GeMgO4Zn in Imma; DFT-LDA (remark: doubtful: it includes the strain energy of another functional's geometry); ΔH_f -2.3 eV atom⁻¹
vanadium tungsten molybdenum silicide VWMo2Si8 in Pmmm; GGA-PBEsol; Debye temperature Θ_D from the average sound velocity 689.7 K